Calculated properties

| Formula | Symmetry | Theory | Result |
|---|---|---|---|
| MnAlSi | I4mm | DFT-r2SCAN | rms displacement along one axis at 298 K (Mn) 0.050 Å; rms displacement along one axis at 298 K (Al) 0.063 Å; rms displacement along one axis at 298 K (Si) 0.062 Å |
| galenobismutite (PbBi₂S₄) | - | r²SCAN+rVV10 | rms displacement along one axis at 298 K (Pb) 0.138 Å; rms displacement along one axis at 298 K (Bi) 0.121 Å; rms displacement along one axis at 298 K (S) 0.108 Å |
| NaBa₂AgO₄ | P4/mmm | DFT-r2SCAN | rms displacement along one axis at 298 K (Na) 0.107 Å; rms displacement along one axis at 298 K (Ag) 0.072 Å; rms displacement along one axis at 298 K (Ba) 0.085 Å; rms displacement along one axis at 298 K (O) 0.097 Å |
| Ba₂ZnHfS₅ | Cmc2₁ | r²SCAN+rVV10 | rms displacement along one axis at 298 K (Ba) 0.103 Å; rms displacement along one axis at 298 K (Zn) 0.121 Å; rms displacement along one axis at 298 K (Hf) 0.093 Å; rms displacement along one axis at 298 K (S) 0.096 Å |
| Rb2SnO2 | P212121 | DFT-r2SCAN | rms displacement along one axis at 298 K (Rb) 0.154 Å; rms displacement along one axis at 298 K (Sn) 0.117 Å; rms displacement along one axis at 298 K (O) 0.138 Å |
| SrTiTeO6 | P-31c | DFT-r2SCAN | rms displacement along one axis at 298 K (Sr) 0.092 Å; rms displacement along one axis at 298 K (Ti) 0.083 Å; rms displacement along one axis at 298 K (Te) 0.069 Å; rms displacement along one axis at 298 K (O) 0.091 Å |
| SrSc₂S₄ | Pnma | DFT-r2SCAN | rms displacement along one axis at 298 K (Sr) 0.092 Å; rms displacement along one axis at 298 K (Sc) 0.084 Å; rms displacement along one axis at 298 K (S) 0.085 Å |
| BaNd₂ZnS₅ | I4/mcm | DFT-r2SCAN | rms displacement along one axis at 298 K (Ba) 0.109 Å; rms displacement along one axis at 298 K (Nd) 0.086 Å; rms displacement along one axis at 298 K (Zn) 0.095 Å; rms displacement along one axis at 298 K (S) 0.102 Å |
| Ag₂SnTe₂S | Cmc2₁ | r²SCAN+rVV10 | rms displacement along one axis at 298 K (Ag) 0.207 Å; rms displacement along one axis at 298 K (Sn) 0.129 Å; rms displacement along one axis at 298 K (Te) 0.157 Å; rms displacement along one axis at 298 K (S) 0.140 Å |
| Gd₃InN | Pm3̄m | DFT-r2SCAN | rms displacement along one axis at 298 K (Gd) 0.087 Å; rms displacement along one axis at 298 K (In) 0.088 Å; rms displacement along one axis at 298 K (N) 0.081 Å |
| KGeH | P2₁/m | r²SCAN+rVV10 | rms displacement along one axis at 298 K (K) 0.154 Å; rms displacement along one axis at 298 K (Ge) 0.129 Å; rms displacement along one axis at 298 K (H) 0.193 Å |
| AgCrTeO₆ | Cc | DFT-r2SCAN | rms displacement along one axis at 298 K (Ag) 0.081 Å; rms displacement along one axis at 298 K (Cr) 0.072 Å; rms displacement along one axis at 298 K (Te) 0.067 Å; rms displacement along one axis at 298 K (O) 0.086 Å |
| ErS2 | P21/c | DFT-r2SCAN | rms displacement along one axis at 298 K (Er) 0.082 Å; rms displacement along one axis at 298 K (S) 0.084 Å |
| Cs₃CoCl₅ | I4/mcm | r²SCAN+U+rVV10 | rms displacement along one axis at 298 K (Cs) 0.163 Å; rms displacement along one axis at 298 K (Co) 0.145 Å; rms displacement along one axis at 298 K (Cl) 0.177 Å |
| double perovskite Ba₂InSbO₆ | - | DFT-r2SCAN | rms displacement along one axis at 298 K (Ba) 0.076 Å; rms displacement along one axis at 298 K (In) 0.056 Å; rms displacement along one axis at 298 K (Sb) 0.050 Å; rms displacement along one axis at 298 K (O) 0.096 Å |
| PrScO3 | Pnma | DFT-r2SCAN | rms displacement along one axis at 298 K (Pr) 0.070 Å; rms displacement along one axis at 298 K (Sc) 0.061 Å; rms displacement along one axis at 298 K (O) 0.080 Å |
| Ba3SeS2 | Immm | r²SCAN+rVV10 | rms displacement along one axis at 298 K (Ba) 0.102 Å; rms displacement along one axis at 298 K (Se) 0.104 Å; rms displacement along one axis at 298 K (S) 0.108 Å |
| K₂MgZr₂Se₆ | C2/m | r²SCAN+rVV10 | rms displacement along one axis at 298 K (K) 0.139 Å; rms displacement along one axis at 298 K (Mg) 0.124 Å; rms displacement along one axis at 298 K (Zr) 0.108 Å; rms displacement along one axis at 298 K (Se) 0.103 Å |
| LiNd₂HO₃ | Immm | DFT-r2SCAN | rms displacement along one axis at 298 K (Li) 0.119 Å; rms displacement along one axis at 298 K (Nd) 0.064 Å; rms displacement along one axis at 298 K (O) 0.079 Å; rms displacement along one axis at 298 K (H) 0.143 Å |
| Pr3Al4Si6 | P-3m1 | DFT-r2SCAN | rms displacement along one axis at 298 K (Pr) 0.078 Å; rms displacement along one axis at 298 K (Al) 0.089 Å; rms displacement along one axis at 298 K (Si) 0.084 Å |
| Ac₆OsO₁₂ | R3̄ | DFT-r2SCAN | rms displacement along one axis at 298 K (Ac) 0.074 Å; rms displacement along one axis at 298 K (Os) 0.064 Å; rms displacement along one axis at 298 K (O) 0.093 Å |
| c-boron nitride | - | DFT-r2SCAN | rms displacement along one axis at 298 K (B) 0.048 Å; rms displacement along one axis at 298 K (N) 0.044 Å |
| Cu₇Ag | I4/mmm | DFT-r2SCAN | rms displacement along one axis at 298 K (Cu) 0.085 Å; rms displacement along one axis at 298 K (Ag) 0.079 Å |
| AuRhF₆ | R3̄ | DFT-r2SCAN | rms displacement along one axis at 298 K (Au) 0.090 Å; rms displacement along one axis at 298 K (Rh) 0.087 Å; rms displacement along one axis at 298 K (F) 0.122 Å |
| Li₃Zn₂SbO₆ | C2/m | DFT-r2SCAN | rms displacement along one axis at 298 K (Li) 0.150 Å; rms displacement along one axis at 298 K (Zn) 0.082 Å; rms displacement along one axis at 298 K (Sb) 0.062 Å; rms displacement along one axis at 298 K (O) 0.080 Å |
| CsMnF₄ | P4/n | r²SCAN+U | rms displacement along one axis at 298 K (Cs) 0.144 Å; rms displacement along one axis at 298 K (Mn) 0.091 Å; rms displacement along one axis at 298 K (F) 0.146 Å |
| Ti₂InN MAX phase | - | DFT-r2SCAN | rms displacement along one axis at 298 K (Ti) 0.061 Å; rms displacement along one axis at 298 K (In) 0.074 Å; rms displacement along one axis at 298 K (N) 0.065 Å |
| stannite Cu2HgSnSe4 | I-42m | DFT-r2SCAN | rms displacement along one axis at 298 K (Cu) 0.143 Å; rms displacement along one axis at 298 K (Hg) 0.155 Å; rms displacement along one axis at 298 K (Sn) 0.105 Å; rms displacement along one axis at 298 K (Se) 0.112 Å |
| BaSn₂S₃ | P2₁/m | r²SCAN+rVV10 | rms displacement along one axis at 298 K (Ba) 0.113 Å; rms displacement along one axis at 298 K (Sn) 0.121 Å; rms displacement along one axis at 298 K (S) 0.116 Å |
| CoGeTe₃ | R3̄ | r²SCAN+rVV10 | rms displacement along one axis at 298 K (Co) 0.099 Å; rms displacement along one axis at 298 K (Ge) 0.124 Å; rms displacement along one axis at 298 K (Te) 0.105 Å |
| La2InSbO7 | Imma | DFT-r2SCAN | rms displacement along one axis at 298 K (La) 0.073 Å; rms displacement along one axis at 298 K (In) 0.062 Å; rms displacement along one axis at 298 K (Sb) 0.053 Å; rms displacement along one axis at 298 K (O) 0.079 Å |
| ZrCu₂Zn | Fm3̄m | DFT-r2SCAN | rms displacement along one axis at 298 K (Zr) 0.083 Å; rms displacement along one axis at 298 K (Cu) 0.106 Å; rms displacement along one axis at 298 K (Zn) 0.085 Å |